HfNb₂Mo [No. 123], +1.5% shear strain between [001] and [100]
functional: PBEsol
lowest optical phonon at the zone centre (negative if imaginary): 103.7 cm⁻¹

Zr2CN [Pmmn]
functional: MS0
remark: doubtful: it includes the strain energy of another functional's geometry
energy of formation: -1.42 eV/atom

W₃Mo₃Al₂ [No. 115]
functional: LDA
density of states within about 0.2 eV of the Fermi level: 0.862 states/eV per atom

TiPdNiGa [No. 216], on the lattice of TiPdNiAl
functional: LDA (VWN)
net moment: 0.00 μB/atom